Calculated properties

indium vanadate-V, Bi-on-In substitution (Bi_In), site fraction 1/4
functional: DFT-LDA
remark: doubtful: it includes the strain energy of another functional's geometry
substitution energy: 0.99 eV

Pt5InGe [P4/mmm], Ir-on-Pt substitution (IrPt) (12-fold site), site fraction 1/20
functional: DFT (PBEsol)
substitution energy: 1.20 eV

Sc3Te2Se2 [P-1], Ga-on-Sc substitution (GaSc) (next to 3 Se and 3 Te), site fraction 1/12
functional: SG4
remark: doubtful: it includes the strain energy of another functional's geometry
substitution energy: 2.93 eV

plutonium trihydride [P6_3/mmc], La-on-Pu substitution (LaPu), site fraction 1/6
functional: DFT (PBEsol)
substitution energy: -0.42 eV

Hf2ZrTaS8 [P2/m], Nb substituting for Hf (site 1 of 2), 1 in 4
functional: r²SCAN+D3(BJ)
substitution energy: 2.21 eV

rock-salt niobium carbide, In-on-Nb substitution (InNb), site fraction 1/16
functional: MACE-MPA-0 (machine-learned potential)
substitution energy: 4.63 eV

Co2Zr3Si4 [C2/m], Hf-on-Zr substitution (HfZr) (13-fold site), site fraction 1/9
functional: PET-OMAD-S (machine-learned potential)
substitution energy: 0.14 eV

MoPt3 [P4/mmm], Mn-on-Mo substitution (MnMo), site fraction 1/9
functional: MACE-MPA-0 (machine-learned potential)
substitution energy: 0.23 eV